At the ωB97X-D3(BJ) level, the gas-phase silylation Ir(acac)(cod) + SiH2Cl2 → Ir(SiHCl2)(cod) + Hacac (Hacac: acetylacetone (enol), acac: acetylacetonate, cod: 1,5-cyclooctadiene) shows a molar entropy of the transition structure for elementary step 1 of 2 on the singlet PES relative to the separated reactants (298 K, 1 bar) of -188.0 J/(mol K) and a zero-point part of the activation enthalpy with respect to the separated reactants in step 1 of the 2-step singlet mechanism of 4.5 kJ mol⁻¹.
At the DD-PBE0 on HSE06 geometries level, the (Si_As + O_As) complex in ZB gallium monoarsenide (charge -1, spin 1/2, about C1 symmetry, nucleus: Ga with 4 As at 2.44 to 2.46 Å, 4.03 Å from the atom with the most spin) (remark: this charge is never the stable one; the isotropic part lacks core polarization) shows an isotropic hyperfine parameter a(⁶⁹Ga) of 141 MHz and an axial hyperfine coupling constant b of ⁶⁹Ga (with A∥ = a + 2b) of 5.22 MHz.
According to transition-state theory on r²SCAN+rVV10, the reaction Se (adatom) + Si (top layer) → Se (top layer) + Si (adatom) (an adatom's exchange into the top layer) on clean Si0.75Ge0.25(001)-2×1, strained to the lattice of Si (−1.0%) (2.36 nm² cell) (remark: not checked against measurements; a bare dimer is flat rather than buckled in some state; one random arrangement of the alloy) has a lg(k/s⁻¹) at 400 °C of 0.5, a lg(k/s⁻¹) at 600 °C of 3.4, a lg(k/s⁻¹) at 800 °C of 5.2 and a lg(k/s⁻¹) at 1000 °C of 6.4.
At the r²SCAN+rVV10//rev-vdW-DF2 level, the reaction Pt(CH2CHCH2)2* + O* → Pt(CH2CHCH2)* + CH2CH(CH2)O* on Pt(111) (remark: this method puts whole depositions too far uphill) shows a reaction energy E_rxn, non-interacting separate adsorbates of 0.12 eV.